DFT results

## BaGa2Se4 [Cccm], +0.75% biaxial strain in the (010) plane
r2SCAN meta-GGA results
longest center-to-vertex distance in the Ba coordination polyhedron: 3.411 angstrom
strain perpendicular to the (010) plane: -0.605 %

## Li2CaMgF6 (lithium calcium magnesium fluoride) [R3, No. 146]
SevenNet-l3i5 (machine-learned potential) results
Hill-averaged shear modulus G_H: 30.98 GPa
Hill-averaged Young's modulus: 77.31 GPa
C11: 100.8 GPa
C12: 36.63 GPa
C13: 28.34 GPa
C33: 76.90 GPa

## Na2AlH5 (sodium aluminum hydride) [P4/mmm, No. 123]
DFT (PBEsol) results
calculated band-gap energy: 1.68 eV

## PdCd [Pm-3m]
r2SCAN meta-GGA results
density of states N(E) averaged over approximately E_F ± 0.2 eV: 0.381 states/eV per atom
C11: 122.1 GPa
C12: 127.9 GPa
C44: 69.40 GPa

## C6H6IP [P21/m], -2.4% uniaxial strain along [010]
HSE06+D3 results
lattice constant a: 7.109 angstrom
b-axis lattice constant: 6.862 angstrom
cell length c: 7.916 angstrom
crystallographic density D_x: 2.035 g cm⁻³
mean nearest-neighbour distance: 1.247 angstrom
shortest P–neighbor distance in the first coordination shell: 1.716 angstrom

## Ti2Mn2Rh2AlGe [P-4m2, No. 115]
r2SCAN meta-GGA results
ΔH_f: -0.58 eV/atom

## CoPd2PtTe6 (cobalt palladium platinum telluride) [R-3, No. 148], P = 1 GPa
r²SCAN+rVV10 results
V/N: 22.5 A^3/atom

## HfTa3Nb2Ru6 intermetallic [P4mm, No. 99]
DFT (PBEsol) results
V/N: 15.7 A^3/atom